Computed values

InAl7N8 (Cm), Gd on Al's site, an ordered alloy, on the 2a site with 4 N neighbours at a mean 1.91 Å by r2SCAN → d_min(Gd–N), q = +1 2.20 angstrom, off-center distance of the Gd dopant, charge state +1 0.10 angstrom, d_min(Gd–N), q = 0 2.20 angstrom, off-center distance of the Gd dopant, charge state 0 0.04 angstrom